Calculated properties

V_Ga near the Al2O3/(0001)-oriented GaN interface, Ga-face GaN(0001)/Al2O3, interface no. 1, 0.8 Å on the GaN side / HSE06 (remark: one site in one model; shallow levels aren't counted; the defect moves or rebonds away from this site; includes a wider rearrangement of the stack) / equilibrium trap charge state with the Fermi level at Ev of GaN: 4 e / lowest-energy charge state with the Fermi level at the GaN CBM: -3 e
interstitial H near the interface of Si3N4 on the polar faces of GaN, 4.7 Å into the amorphous Si3N4 from interface 2, the N face, (000-1), of GaN against Si3N4, bonded to 1 N at charge +1, bonded to 1 Si at charge -1 / HISS (remark: one site in one model; shallow levels aren't counted) / equilibrium trap charge state with the Fermi level at Ev of GaN: 1 e / lowest-energy charge state with the Fermi level at the GaN CBM: -1 e
nitrogen dangling bond with three Ga neighbours plus an added F atom, near the interface of an Al2SiO5 on GaN(0001) stack, N-face GaN(000-1)/Al2SiO5, interface no. 2, 1.2 Å on the GaN side / TASK (remark: one site in one model; shallow levels aren't counted; a lower structure may be missing; the passivant doesn't stay bonded at the defect; the defect moves or rebonds away from this site; its depth differs with its charge) / equilibrium trap charge state with the Fermi level at Ev of GaN: -1 e / lowest-energy charge state with the Fermi level at the GaN CBM: -2 e
H interstitial defect near the SiO2–GaN(1-100) interface, 1.3 Å into GaN from interface 2, bonded to 1 N in charge state +1 and to 3 Ga in charge state -1 / TASK (remark: one site in one model; shallow levels aren't counted; its depth differs with its charge) / equilibrium trap charge state with the Fermi level at Ev of GaN: 1 e / lowest-energy charge state with the Fermi level at the GaN CBM: -1 e